Simulation summary

triclinic Pb<sub>3</sub>Sn<sub>3</sub>S<sub>4</sub>Se<sub>2</sub> (space group P-1) by DFT (r2SCAN) -> calculated HOMO-LUMO gap 0.052 eV
monoclinic Al<sub>8</sub>PAs<sub>3</sub>Sb<sub>4</sub> (space group Pm), neutral V<sub>Al</sub> center (site 5 of 8), cell size N<sub>atoms</sub> = 32 by PBEsol+D3(BJ) -> calculated HOMO-LUMO gap 0.000 eV
trigonal ordered Sn<sub>0.125</sub>Ge<sub>0.8125</sub>Si<sub>0.0625</sub> (space group P3m1) by DFT-PBEsol -> calculated HOMO-LUMO gap 0.000 eV
tetragonal FeF<sub>3</sub> (iron(III) fluoride) (space group I4<sub>1</sub>/amd), Ru<sub>Fe</sub> center, 1 of 8 replaced by HSE12s -> calculated HOMO-LUMO gap 3.188 eV, net magnetic moment of the simulation cell (spin only) 4 μB, largest local magnetic moment (spin contribution) 4.370 μB